Calculated properties

The band of the symmetric Si-H stretch of SiH3 bonded to Si (one mode per cell) at the reacting site after the step SiH3Cl(g) → SiH3* + Cl* (at two bonded surface atoms (bare Si and bare Si)) on otherwise hydrogen-covered silicon (110) face (lateral cell size 1.3 nm²) was studied in DFT-PBEsol (remark: not checked against measurements; the product may have lower forms; rough, from few k-points), where its in-plane IR intensity per cell (x + y) equals 23 km/mol.
Within HSE06-D3(BJ), the band of the bend of NH bonded to two Si (the highest in wavenumber of 3 such; one mode per cell) at the reacting site after the step N-H* + SiMe3Cl → N-SiMe2Cl* + CH4 on NH₂/NH-terminated β-Si₃N₄(0001) (6.0 NH₂ nm⁻², 6.0 NH nm⁻²) (lateral cell size 1.5 nm²) (remark: not checked against measurements; the product may have lower forms) is found to have an IR intensity per cell from the dynamic dipole normal to the surface of 91 km/mol.
The band of the symmetric Ir-O stretch of O bonded to three Ir (4 modes per cell) on Ir(111), with a quarter layer of O in fcc hollows (2×2) (1.0 nm² cell) was studied in r²SCAN+rVV10 (remark: not checked against measurements), where its IR intensity per cell from the dynamic dipole normal to the surface equals 14 km/mol.
Within rev-vdW-DF2, the band of the bend of OH bonded to Hf and Si (one mode per cell) at the reacting site after the step O-HfCl3* + H2O → O-HfCl2(OH)* + HCl (earlier: HfCl4 binds at O-H and loses Cl as HCl) on α-cristobalite SiO2(101) with 4.9 single silanols per nm² (1.6 nm² cell) (remark: not checked against measurements; the product may have lower forms) is found to have an IR intensity per cell from the dynamic dipole normal to the surface of 230 km/mol.
The band of the torsion of NH2 bonded to Al (mixed with the wag of NH2 bonded to Al; the higher in wavenumber of 2 such; one mode per cell) on AlN(0001) covered by 3/4 ML NH₂ + 1/4 ML NH₃ at Al atop sites (lateral cell size 1.0 nm²) was studied in rev-vdW-DF2 (remark: not checked against measurements; the slab has an unscreened polarization field), where its IR intensity per cell from the dynamic dipole normal to the surface equals 0.0 km/mol.
Within rev-vdW-DF2, the band of the bend of OH bonded to Si (the lower in wavenumber of 2 such; 11 modes per cell) on 4H-SiC(0001), with one OH on each top Si atom (1.0 nm² cell) (remark: not checked against measurements; an idealized termination) is found to have an IR intensity per cell from the dynamic dipole normal to the surface of 0.0 km/mol.
Within r²SCAN+rVV10, the band of the Si-O stretch of O bonded to Hf and Si (one mode per cell) at the reacting site after the step O-H* + SiMe2(NMe2)2 → O-SiMe2(NMe2)* + HNMe2 on hydroxylated m-HfO₂(-111) with 2.3 terminal and 2.3 bridging OH groups per nm² (lateral cell size 1.3 nm²) (remark: not checked against measurements; the product may have lower forms) is found to have an IR intensity per cell from the dynamic dipole normal to the surface of 130 km/mol.
Within r²SCAN+rVV10, the band of the O-H stretch of OH bonded to two Al (the lower in wavenumber of 2 such; one mode per cell) at the reacting site before the step O-H* + SiH2Cl2 → O-SiH2Cl* + HCl on hydroxylated α-Al2O3(0001), with 15.3 bridging OH per nm² (1.4 nm² cell) (remark: not checked against measurements) is found to have an IR intensity per cell from the dynamic dipole normal to the surface of 7.3 km/mol.
The band of the C-N stretch of NH bonded to C and Ru (mixed with the bend of CH bonded to two C and Ru; one mode per cell) at the reacting site after the step aniline → NHPh* + H* (aniline dissociates at a bond to H) on adsorbate-free Ru(0001) (lateral cell size 1.0 nm²) was studied in r²SCAN+rVV10 (remark: not checked against measurements; the product may have lower forms), where its IR intensity per cell from the dynamic dipole normal to the surface equals 1.3 km/mol.
Within DFT-PBEsol, the band of the wag of SH2 bonded to Zn (the lower in wavenumber of 2 such; 3 modes per cell) on ZB ZnS(110) at a coverage of 1 H₂S per top-layer Zn (2/3 as H₂S*, 1/3 as SH* + H*) (lateral cell size 1.2 nm²) (remark: not checked against measurements; rough, from few k-points) is found to have an in-plane IR intensity per cell (x + y) of 43 km/mol.
Within r²SCAN+rVV10, the band of the rock of SiH2 bonded to two Ge (one mode per cell) at the reacting site before the step Cl* + H* → HCl(g) (with both atoms from the first of two neighbouring top atoms that aren't dimerised (SiH-Cl and SiH-H); each site atom also has an outer H) on otherwise H-covered Ge(001)-2×1, with its top layer of Si (lateral cell size 2.6 nm²) (remark: not checked against measurements; this method's intensities are noisy on Si and Ge, and weak ones by twofold or more) is found to have an IR intensity per cell from the dynamic dipole normal to the surface of 0.4 km/mol.
Within r²SCAN+rVV10, the band of the in-plane vibration of H bonded to three Co (the 2nd highest in wavenumber of 4 such; 19 modes per cell) on Co(0001), with a full layer of H in fcc hollows (0.8 nm² cell) (remark: not checked against measurements) is found to have an IR intensity per cell from the dynamic dipole normal to the surface of 1.0 km/mol.
Within r²SCAN+rVV10, the band of the In-F stretch of F bonded to In (one mode per cell) on fluorinated bixbyite In2O3(111), with 10.1 F per nm² (1.8 nm² cell) (remark: not checked against measurements; one of several forms of this termination; noisy force constants) is found to have an IR intensity per cell from the dynamic dipole normal to the surface of 27 km/mol.